Calculated properties

PET-MAD-S 1.6 (machine-learned potential) run on zinc-blende AlAs (F-43m) finished: modulus of rigidity (Hill average) = 40.07 GPa, VRH Young's modulus = 100.5 GPa, single-crystal elastic constant C11 = 104.0 GPa, single-crystal elastic constant C12 = 50.28 GPa, single-crystal elastic constant C44 = 52.39 GPa, Poisson's ratio (Voigt–Reuss–Hill average) = 0.254 [lab value: shear modulus 42.4 GPa, Young's modulus 116 GPa, C11 120.2 GPa, C12 57.5 GPa (zincblende), C44 59.4 GPa (cubic, 298 K), Poisson's ratio 0.3 (zincblende)]